DFT results

Task: estimate the mBEEF result for a slab cut parallel to the (001) plane of scandium bismuth telluride (Sc3BiTe2) (~12 Å thick, indexed on the ordered crystal's axes, outermost Te replaced by Se).
Answer: DOS within ~0.2 eV of E_F 0.823 states/eV per atom

Q: What does DFT-HSE06 give for a neutral Mg vacancy (VMg) in intermetallic MgLaScIn (space group F-43m) (relative to the pure elements, supercell of 32 atoms) (remark: doubtful: it includes the strain energy of another functional's geometry)?
A: The defect formation energy is 0.8 eV.

Q: What does DD-r2SCANH give for Br incorporated on the F sublattice (BrF) (next to 1 Mg and 2 Mn) in magnesium manganese fluoride (MgMnF4) (space group P21/c) (substituted fraction x = 1/24)?
A: The calculated largest energy gap near the Fermi level is 8.261 eV, the calculated gap between the highest occupied and lowest unoccupied levels is 8.261 eV, the total spin magnetic moment of the cell is 0.000 Bohr magnetons and the largest single-site spin moment (m_max) is 4.545 Bohr magnetons.

Q: What does rev-vdW-DF2 give for TaW3SSe7 (space group Cm)?
A: The DOS within ~0.4 eV of E_F is 0.269 states/eV per atom.

Q: What does DFT (LDA) give for B2 rhodium aluminide (space group Pm-3m)?
A: The DOS within ~0.4 eV of E_F is 0.342 states/eV per atom.

Task: estimate the DFT-HSE06 result for a slab cut parallel to the (100) plane of intermetallic MgRuGa (~10 Å thick, indexed on the ordered crystal's axes, outermost Ga replaced by Al).
Answer: DOS within ~0.2 eV of E_F 0.305 states/eV per atom

Q: What does DFT-r2SCAN give for tungsten molybdenum carbide (WMoC) (space group Pca21)?
A: The a-axis lattice constant is 6.073 Å, the unit-cell edge length b is 4.725 Å, the c-axis length is 5.214 Å, the density ρ is 12.95 g cm⁻³, the average nearest-neighbour interatomic distance is 2.103 Å and the shortest interatomic contact is 2.103 Å.

Task: estimate the MACE-MPA-0 (machine-learned potential) result for intermetallic ScNb2Rh9 (space group P4/mmm).
Answer: elastic constant C44 137.6 GPa and Poisson's ratio (Hill) 0.280

Task: estimate the DFT-r2SCAN result for a neutral Si vacancy (VSi) (site 1 of 3) in Si7C (space group I-42m) (simulation box of 32 atoms).
Answer: mean radial displacement of the defect's first coordination shell (positive outward) -0.003 Å and maximum atomic displacement in the host lattice 0.041 Å

Q: What does DFT-HSE06 give for the (110) surface of V2NbTa2C5 (space group I4/mmm) (8.7 Å film)?
A: The calculated energy band gap is 0.0 eV.

Q: What does r2SCAN+D3(BJ) give for I incorporated on the Se sublattice (ISe) (site 2 of 2) in Y8GaSe4S3 (space group R-3m) (6.25% I-doped)?
A: The DOS within ~0.4 eV of E_F is 0.374 states/eV per atom.

Task: estimate the HSE12 result for a neutral In vacancy (VIn) in intermetallic YScZnIn (space group F-43m) (simulation box of 32 atoms).
Answer: DOS within ~0.4 eV of E_F 0.516 states/eV per atom

Q: What does HSE12s give for the (100) facet of intermetallic Y2Ni2Ga (space group Immm) (8.3 Å thick film)?
A: The DOS within ~0.2 eV of E_F is 0.517 states/eV per atom.

Task: estimate the DFT-PBEsol result for a neutral V vacancy in SrHfV2O8 (space group P-1) (36-atom cell).
Answer: total spin magnetic moment of the cell 1 Bohr magnetons and largest single-site spin moment (m_max) 0.300 Bohr magnetons

Task: estimate the DFT-HSE06 result for C incorporated on the N sublattice (CN) (site 7 of 8) in indium gallium aluminum nitride (InGaAl2N4) (space group P3m1) (substituted fraction x = 1/24) (remark: doubtful: the run may have ended in a false, metastable or unconverged electronic or spin state).
Answer: calculated largest energy gap near the Fermi level 1.251 eV, total spin magnetic moment of the cell 0.000 Bohr magnetons and largest single-site spin moment (m_max) 0.000 Bohr magnetons

Q: What does HSE06+D3(BJ) give for a 2D sheet of WMo4S4Se6 (space group Cm) (1-layer)?
A: The calculated energy band gap is 2.1 eV.

Q: What does PET-MAD-S 1.6 (machine-learned potential) give for a neutral S-on-Se antisite (SSe) (site 3 of 4) in Zn3SSe2 (space group Cm) (relative to the pure elements, supercell of 36 atoms)?
A: The defect formation energy is -0.3 eV.

Task: estimate the SOGGA result for the (11-20) facet of yttrium tin carbide (Y2SnC) (space group R-3m) (5.4 Å thick film).
Answer: E_vac − E_F 2.8 eV

Task: estimate the DFT-r2SCAN result for the (110) facet of intermetallic Sc3Ru2Ir (space group P4/mmm) (6.7 Å thick film).
Answer: E_vac − E_F 4.3 eV

Task: estimate the DFT-PBEsol result for the (11-20) facet of lanthanum gallium silicide (LaGa2Si2) (space group P-3m1) (12.8 Å thick film).
Answer: E_vac − E_F 3.8 eV

Q: What does DFT-PBEsol give for the (101) surface of SrNi2Ge2 (space group I4/mmm) (3.8 Å film) (remark: doubtful)?
A: The DOS within ~0.2 eV of E_F is 0.377 states/eV per atom.

Q: What does r2SCAN+D3(BJ)-ATM give for C substituting for N in Y2SnN (space group P63/mmc) (1 in 8)?
A: The energy of substitution is 2.3 eV.

Task: estimate the DFT-r2SCAN result for a neutral Zr vacancy (VZr) (12-fold site) in intermetallic Zr6FeZn (space group C2/m) (simulation box of 32 atoms).
Answer: mean radial displacement of the defect's first coordination shell (positive outward) 0.005 Å and maximum atomic displacement in the host lattice 0.090 Å

Q: What does DFT-PBEsol give for a neutral Pd-on-Ba antisite (PdBa) in intermetallic BaPd4Bi2 (space group P42/mnm) (relative to the pure elements, supercell of 28 atoms)?
A: The defect formation energy is 1.9 eV.